The Bi_Si–V_Si pair in silicon-I (in its lowest form at each charge) was studied in DFT (r2SCAN) (remark: the spin is unsure), where its algebraically smallest eigenvalue of Pij, the elastic dipole tensor, in the 0 charge state (positive if the crystal expands) equals -2.1 eV, its intermediate principal elastic dipole component, charge 0 (sign convention: positive = expansive) equals 1.6 eV and its P1 in the 0 charge state (elastic dipole principal values ordered P1 ≥ P2 ≥ P3, positive for dilatation of the crystal) equals 3.5 eV.
Within DFT (r2SCAN), a Zn atom (bonded to 3 O and 1 H; to 4 O without the defect; 1.75 Å from the defect) at interstitial H (charge -1; as H on metal; nearest metals Zn at 1.6 Å, Zn at 1.8 Å, Zn at 2.9 Å, In at 2.9 Å and In at 3.1 Å) in amorphous In-Zn oxide (In:Zn = 2:1) (remark: such values missed their lab check; a learned potential made the glass; usually not the lowest form at this charge) is found to have a nuclear quadrupole coupling constant C_Q of ⁶⁷Zn of -13.7 MHz and a η (EFG) of 0.85.
Within r²SCAN+rVV10, an As monomer on bare GaAs(110) is found to have a nearest-neighbor Ga distance at the lowest-energy site of 2.37 Å, an elevation above the unadsorbed surface's outermost atom at the energetically lowest site of 1.10 Å, a q_Bader at the most stable adsorption site of -0.21 e and an abs(μ_spin) on the adatom (Hirshfeld, lowest site) of 0.65 μB.
a short-circuited Au(111)/HfO2(001)/Au(111) capacitor with a polar Pca2_1 film (8 cation planes thick, fcc Au strained to fit the film, abrupt single-domain model, polarization counted from cubic fluorite) was studied in PBEsol with a finer k-mesh on r²SCAN+rVV10 geometries (remark: the same calculation in HSE06 missed its lab check; an electrode reconstructed), where its EF − EV at the interface that the polarisation points towards equals 1.46 eV.
HI(a) → H(a) + I(a) on the Mo(110) surface predosed with chlorine to a coverage of 8.9 atoms/nm² (1.12 nm² cell) was studied in rev-vdW-DF2 (remark: the layer rearranges into a higher form than its reference, and a lower one may exist; the barrier may be too low, as DFT didn't follow the whole path), where its length of the breaking I-H bond in the transition state equals 1.96 Å, its transition-state imaginary-mode wavenumber with immobile slab atoms, sign dropped equals 704 cm^-1, its q_Bader(ads) at the TS equals -0.33 e and its ΔZPE‡ (forward) equals -0.06 eV.
An ordered monolayer of the thiol C6H6S (R-SH → RS* + ½ H2, R = phenyl) on bare WC(0001), ending in W (3.9 molecules per nm², 2 per cell) was studied in BEEF-vdW on rev-vdW-DF2 geometries (remark: not checked against measurements), where its φ (uncoated substrate) equals 5.11 eV.
Within RPBE, Rh_Ti in α-titanium in P6_3/mmc (remark: the same calculation in PBEsol missed its lab check) is found to have a relaxation volume of -5.6 Å3, a strain derivative of the formation energy under tensile biaxial strain in the (001) plane of 35 meV/% and a slope of defect formation energy vs. axial tensile strain, uniaxial stress in the [100] direction of 11 meV/%.
O vacancy with added H near the amorphous La2O3/amorphous HfO2 interface (0.5 Å into the amorphous HfO2 from interface 1) was studied in hybrid DFT (HSE06) (remark: one site in one model), where its net spin magnetic moment in charge state -1 equals 0.00 μB, its d(H–Hf), shortest bond of the H atom, q = -1 equals 2.011 Å and its net atomic charge on the H atom from IAO population analysis, charge state -1 equals -0.24 e.
Within optB88-vdW//rev-vdW-DF2, the reaction Al(iPr-amd)(C2H5)2* → Al(iPr-amd)(C2H5)* + C2H5* on Al-terminated Ni2Al3(10-11) (iPr-amd: N,N'-diisopropylacetamidinate) (remark: the same calculation in rev-vdW-DF2 missed its lab check) is found to have an ETS − EIS, with the adsorbed reactant as initial state of 1.02 eV and an energy of the activated complex relative to the reactant in the gas phase of -0.91 eV.
Within PBEsol on r²SCAN geometries, Mo interstitial in a-TiN (relaxed from the largest voids, mean over sites) (remark: not checked against measurements; a learned potential made the glass; the glass settled further at some sites; an estimate, as the glass settled further at some sites) is found to have an incorporation energy with respect to bulk Mo of 0.59 eV.
A Sb atom (bonded to 3 N, and to 2 Cu of the surface) of intact adsorbed Sb(NMe2)3 on pristine copper (111) substrate (coverage 1.14 per nm²) was studied in r²SCAN ΔSCF on r²SCAN+rVV10 geometries (remark: not checked against measurements), where its core-level Sb 3d5/2 binding-energy shift (relative to Sb bonded to 3 N in gaseous Sb(NMe2)3, after adding the adsorbate-free surface's work function) equals -1.93 eV, its initial-state part of the Sb 3d5/2 shift (relative to Sb bonded to 3 N in gaseous Sb(NMe2)3, after adding the adsorbate-free surface's work function) equals 0.89 eV and its final-state (screening) part of the Sb 3d5/2 shift (relative to Sb bonded to 3 N in gaseous Sb(NMe2)3, after adding the adsorbate-free surface's work function) equals -2.82 eV.
Within r²SCAN on HSE06 geometries, the B_Si–K_i pair in α-quartz silica (charge +1, spin 1/2, about C1 symmetry, nucleus: O with 2 Si at 1.59 to 1.62 Å, 2.6 Å from the atom with the most spin) (remark: in a test radical the isotropic part was over 25% off the all-electron value) is found to have an isotropic ¹⁷O hyperfine constant A_iso of -3.51 MHz and an axial component of the ¹⁷O hyperfine tensor, (A∥ − A_iso)/2 of -5.22 MHz.